Computed values

A C atom (in C7H11HfN; bonded to H, 2 C and Hf; one of 5 alike) of the adsorbed product of the step O-H* + O-Hf(C5H5)(NMe2)2* → (O)2Hf(C5H5)(NMe2)* + HNMe2 (earlier: HfCp(NMe2)3 binds at O-H and loses NMe2 as HNMe2) on monoclinic HfO<sub>2</sub>(001) hydroxylated to 7.6 bridged OH groups/nm² (surface coverage 0.95 nm⁻²) was studied in HSE06 ΔSCF on r²SCAN+rVV10 geometries (remark: its lab check passed, but had no case like this; the product may have lower forms), where its C 1s core ionization energy (relative to the vacuum level of the surface with no adsorbate, calibrated using one experimental peak) equals 289.93 eV.

A C atom (bonded to H and 3 C; one of 3 alike) of intact adsorbed Al(iBu)3 on hydroxylated α-Al<sub>2</sub>O<sub>3</sub>(0001) surface with 15.3 bridging OH groups per nm² (surface coverage 0.73 nm⁻²) was studied in r²SCAN ΔSCF on r²SCAN+rVV10 geometries (remark: its lab check passed, but had no case like this), where its C 1s core ionization energy (relative to the vacuum level of the surface with no adsorbate, calibrated using one experimental peak) equals 288.68 eV.

Within PBEsol ΔSCF on r²SCAN+rVV10 geometries, a C atom (bonded to H and 2 C; one of 5 alike) of intact adsorbed aniline on bare (10-10) face of beta-Si<sub>3</sub>N<sub>4</sub> (surface coverage 0.76 nm⁻²) (remark: its lab check passed, but had no case like this; at best metastable, as a reacted form is lower; a bond of the surface opens; less sure, as electrons probably drifted into a level that the hole pulls down) is found to have a C 1s core ionization energy (relative to the vacuum level of the surface with no adsorbate, calibrated using one experimental peak) of 291.45 eV.

Within r²SCAN ΔSCF on r²SCAN+rVV10 geometries, a C atom (in C3H10AlN2O; bonded to H, O and 2 C) of the adsorbed product of the step N-AlMe(OiPr)* + N2H4 → N-Al(OiPr)(NHNH2)* + CH4 (earlier: AlMe2(OiPr) monomer binds at N-H and loses Me as CH4) on AlN(10-10) with one NH<sub>2</sub> on each surface Al atom and one H on each surface N atom (surface coverage 1.08 nm⁻²) (remark: its lab check passed, but had no case like this; the product may have lower forms) is found to have a C 1s core ionization energy (relative to the vacuum level of the surface with no adsorbate, calibrated using one experimental peak) of 290.90 eV.

A C atom (bonded to 3 H and C; one of 2 alike) of intact adsorbed GaMe2(OiPr) on (101)-oriented α-cristobalite SiO<sub>2</sub> with a single-silanol surface concentration of 4.9 × 10¹⁴ cm⁻² (surface coverage 0.61 nm⁻²) was studied in HSE06 ΔSCF on r²SCAN+rVV10 geometries (remark: its lab check passed, but had no case like this), where its C 1s core ionization energy (relative to the vacuum level of the surface with no adsorbate, calibrated using one experimental peak) equals 290.09 eV.

A C atom (bonded to 3 H and S) of intact adsorbed MeSH on hydroxylated anatase TiO2(001), with 4.7 terminal OH per nm² (coverage 0.78 per nm²) was studied in r²SCAN ΔSCF on r²SCAN+rVV10 geometries (remark: its lab check passed, but had no case like this; the real surface's full reconstruction is left out), where its C 1s core ionization energy (relative to the vacuum level of the surface with no adsorbate, calibrated using one experimental peak) equals 290.82 eV.

A C atom (bonded to H, 2 C and Hf, and to Mo of the surface) of intact adsorbed Hf(MeCp)2Me(OMe) on adsorbate-free Mo(110) (surface coverage 0.65 nm⁻²) was studied in RPBE ΔSCF on r²SCAN+rVV10 geometries (remark: its lab check passed, but had no case like this; partly dissociated, with a bond stretched by over 18%; at best metastable, as a reacted form is lower), where its C 1s binding energy (referenced to the Fermi level, calibrated to one measured line) equals 284.73 eV.

Within PBEsol ΔSCF on r²SCAN+rVV10 geometries, a C atom (in C10H10Ni; bonded to H, 2 C and Ni; one of 8 alike) of reacted NiCp2 (inserted into a surface Si-Si bond) on Si(100)-2×1 surface saturated with H–Si–Si–OH dimers, all oriented the same way within a row (surface coverage 0.85 nm⁻²) (remark: its lab check passed, but had no case like this; the surface is metastable, as it has a lower form; other products may be lower) is found to have a C 1s core ionization energy (relative to the vacuum level of the surface with no adsorbate, calibrated using one experimental peak) of 289.18 eV.